{"formula": "amorphous InGaZnO4 cooled from the melt at 3 K/ps", "case": "O atom (neighbours Ga at 1.83 Å (which has 4 O), Ga at 1.87 Å (5 O), In at 2.22 Å (5 O); 3.32 Å from the defect) at an O vacancy (charge 0; the missing O was bonded to 2 In and 1 Zn; nearest metals In at 1.8 Å, In at 1.9 Å, Zn at 2.0 Å, Ga at 3.0 Å and Zn at 3.4 Å), 1 eV broadening, energy scale calibrated to ZnO's measured peak", "xc": "r2SCAN with a full core hole", "remark": "not checked against measurements; a learned potential made the glass", "O K-edge absorption cross section at the 1st of 3 peaks [Mb]": 0.82, "O K-edge XAS intensity at the top of peak 2 of 3 (as a cross section) [Mb]": 1.03, "photoabsorption cross-section σ at the 3rd of 3 O K-edge peaks [Mb]": 0.48}
{"formula": "amorphous indium gallium zinc oxide with an atomic ratio of In:Ga:Zn = 2:1:2", "case": "O atom (of a hydroxyl; neighbours Ga at 1.88 Å (which has 4 O), Zn at 2.03 Å (4 O), Zn at 2.14 Å (6 O); H at 1.020 Å; 1.02 Å from the defect) at interstitial H (charge +1; as a hydroxyl; nearest metals Ga at 2.3 Å, Ga at 2.3 Å, Zn at 2.7 Å, In at 2.8 Å and Zn at 3.0 Å), 1 eV broadening, energy scale calibrated to ZnO's measured peak", "xc": "r2SCAN with a full core hole", "remark": "not checked against measurements; a learned potential made the glass", "O K-edge absorption cross section at the 1st of 3 peaks [Mb]": 1.35, "O K-edge XAS intensity at the top of peak 2 of 3 (as a cross section) [Mb]": 1.81, "photoabsorption cross-section σ at the 3rd of 3 O K-edge peaks [Mb]": 0.44}
{"formula": "amorphous InGaO_x (In/Ga = 1/1)", "case": "O atom (neighbours Ga at 1.89 Å (which has 4 O), In at 2.08 Å (4 O), In at 2.18 Å (5 O); 2.12 Å from the defect) at an O vacancy (charge +2; the missing O was bonded to 2 In and 1 Ga; nearest metals In at 2.2 Å, In at 2.4 Å, Ga at 2.8 Å, Ga at 3.1 Å and Ga at 3.4 Å), 1 eV broadening, energy scale calibrated to ZnO's measured peak", "xc": "LAK with a full core hole on r2SCAN geometries", "remark": "not checked against measurements; a learned potential made the glass; includes a lasting rearrangement of the glass", "O K-edge absorption cross section at the 1st of 4 peaks [Mb]": 0.95, "O K-edge XAS intensity at the top of peak 2 of 4 (as a cross section) [Mb]": 0.66, "photoabsorption cross-section σ at the 3rd of 4 O K-edge peaks [Mb]": 0.55, "O K-edge XAS peak cross-section (peak 4 of 4) [Mb]": 0.43}
{"formula": "amorphous indium gallium zinc oxide with an atomic ratio of In:Ga:Zn = 5:1:3", "case": "O atom (neighbours Zn at 1.99 Å (which has 5 O), In at 2.16 Å (5 O), In at 2.18 Å (6 O), In at 2.28 Å (5 O)), defect-free, quenched sample 3, 1 eV broadening, energy scale calibrated to ZnO's measured peak", "xc": "LAK with a full core hole on r2SCAN geometries", "remark": "not checked against measurements; a learned potential made the glass", "O K-edge absorption cross section at the 1st of 3 peaks [Mb]": 0.94, "O K-edge XAS intensity at the top of peak 2 of 3 (as a cross section) [Mb]": 0.70, "photoabsorption cross-section σ at the 3rd of 3 O K-edge peaks [Mb]": 0.73}
{"formula": "amorphous indium gallium zinc oxide with an atomic ratio of In:Ga:Zn = 1:2:1", "case": "O atom (neighbours Ga at 1.82 Å (which has 4 O), Ga at 1.84 Å (5 O), Zn at 2.05 Å (5 O)), defect-free, quenched sample 3, 1 eV broadening, energy scale calibrated to ZnO's measured peak", "xc": "LAK with a full core hole on r2SCAN geometries", "remark": "not checked against measurements; a learned potential made the glass", "O K-edge absorption cross section at the 1st of 3 peaks [Mb]": 1.18, "O K-edge XAS intensity at the top of peak 2 of 3 (as a cross section) [Mb]": 0.83, "photoabsorption cross-section σ at the 3rd of 3 O K-edge peaks [Mb]": 0.48}